RPBE gives substitutional S on a Si site at the C54 TiSi2(001)/N-terminated wurtzite AlN(000-1) coincidence interface (one solute in every 0.79 nm², 4:9 surface cells coincident, 0.1° twist, AlN lattice strained by 2.5% and 1.9%, axes ordered from a (shortest) to c (longest)) (remark: not checked against measurements; an idealized interface, with no sites tried inside the AlN) a lowest segregation energy, referenced to a substitutional site in bulk TiSi2 (negative values favour segregation) of -0.70 eV.